Calculated properties

Task: estimate the PBEsol result for Al7P5As2 (space group R3m).
Answer: mean atomic volume 21.1 Å^3/atom

Task: estimate the r2SCAN+D3(BJ) result for MgGa2SnN4 (space group Pmm2).
Answer: effective mass of electrons 0.14 m₀